Computed values

At the r²SCAN level, P substituting for In in chalcopyrite AgInSe2 [I-42d] (1 in 10) shows a length of lattice vector a of 6.145 Å, a lattice parameter c of 11.84 Å, an average distance from the dopant site to its 4 nearest neighbors of 2.519 Å and a change in cell volume per atom of -0.501 %. According to r²SCAN, the Pd_Ru defect (site 1 of 2) in Al6CoRh2Ru3 [No. 12] (1 in 6) has a length of lattice vector a of 7.246 Å, a unit cell dimension b of 12.56 Å, a lattice parameter c of 4.186 Å, an average distance from the dopant site to its 8 nearest neighbors of 2.618 Å and a change in cell volume per atom of 0.413 %. According to r²SCAN, Cr substituting for Ni in Ni3Si [Pm-3m] (1 in 24) has a length of lattice vector a of 3.478 Å, an average distance from the dopant site to its 12 nearest neighbors of 2.488 Å and a change in cell volume per atom of 1.213 %. According to r²SCAN, the Mo_Zr defect in Ga2IrZr [No. 63] (1 in 8) has a length of lattice vector a of 4.226 Å, a unit cell dimension b of 9.697 Å, a lattice parameter c of 6.404 Å, an average distance from the dopant site to its 15 nearest neighbors of 3.045 Å and a change in cell volume per atom of -1.286 %. According to r²SCAN, As2Cr [No. 12] has a length of lattice vector a of 8.842 Å, a unit cell dimension b of 3.200 Å, a lattice parameter c of 7.399 Å, a calculated density of 7.398 g/cc, a mean nearest-neighbour distance of 2.462 Å and an interaxial angle β in the conventional cell of 120.1 deg. According to r²SCAN, the As_Al defect (next to 9 Al and 5 Ru) in Al3Ru2 [No. 139] (1 in 27) has a length of lattice vector a of 3.080 Å, a lattice parameter c of 14.27 Å, an average distance from the dopant site to its 14 nearest neighbors of 2.779 Å and a change in cell volume per atom of 0.151 %. At the PBEsol level, Mg substituting for Mn in MnPdTe [R3m] (1 in 8) shows a length of lattice vector a of 4.399 Å, a lattice parameter c of 10.83 Å, an average distance from the dopant site to its 4 nearest neighbors of 2.712 Å and a change in cell volume per atom of 0.655 %. At the PBEsol level, the Pt_Bi defect in kusachiite (Bi2CuO4) (1 in 8) (remark: not the ground state) shows a length of lattice vector a of 8.205 Å, a lattice parameter c of 5.929 Å, an average distance from the dopant site to its 4 nearest neighbors of 2.017 Å and a change in cell volume per atom of -3.479 %. At the r²SCAN level, the Cl_Br defect (site 1 of 6) in Br6GaRb [No. 1] (5.56% Cl) shows a length of lattice vector a of 6.352 Å, a unit cell dimension b of 6.845 Å, a lattice parameter c of 7.427 Å, an average nearest-neighbor distance at the doped site of 2.186 Å and a change in cell volume per atom of -0.814 %. According to r²SCAN, HgBa2CuO4 [P4/mmm] has a length of lattice vector a of 3.887 Å and a lattice parameter c of 9.658 Å. In experiments on it, a = 3.883 Å (Hg-1201). According to r²SCAN+D3(BJ), the Sn_Ga defect (site 4 of 5) in Ga5In3Se8 [No. 156] (1 in 15) has a length of lattice vector a of 3.877 Å, a lattice parameter c of 32.80 Å, an average distance from the dopant site to its 4 nearest neighbors of 2.716 Å and a change in cell volume per atom of 1.311 %. According to r²SCAN, Ge5Si5Sn6 [No. 156] has a length of lattice vector a of 4.193 Å and a lattice parameter c of 27.59 Å. At the r²SCAN level, the Pb_Al defect (site 1 of 2) in Al3GaIn2Sb6 [No. 1] (1 in 9) shows a length of lattice vector a of 6.348 Å, a unit cell dimension b of 7.763 Å, a lattice parameter c of 8.945 Å, an average distance from the dopant site to its 4 nearest neighbors of 2.965 Å and a change in cell volume per atom of 2.337 %. According to HSE06, Pb3S5Sn2 [No. 12] has a length of lattice vector a of 7.227 Å, a unit cell dimension b of 4.170 Å, a lattice parameter c of 17.22 Å, a calculated density of 6.585 g/cc, a mean nearest-neighbour distance of 2.943 Å and an interaxial angle β in the conventional cell of 98.04 deg. According to r²SCAN+D3(BJ), the Cr_W defect (site 1 of 2) in MoNbS8W2 [No. 1] (1 in 6) has a length of lattice vector a of 3.210 Å, a unit cell dimension b of 7.082 Å, a lattice parameter c of 9.567 Å, an average distance from the dopant site to its 6 nearest neighbors of 2.329 Å and a change in cell volume per atom of -0.786 %. At the r²SCAN level, the Zn_Li defect (site 1 of 2) in F6InLi2Na [No. 146] (1 in 8) shows a length of lattice vector a of 5.341 Å, a lattice parameter c of 14.17 Å, an average distance from the dopant site to its 3 nearest neighbors of 1.982 Å and a change in cell volume per atom of 0.823 %.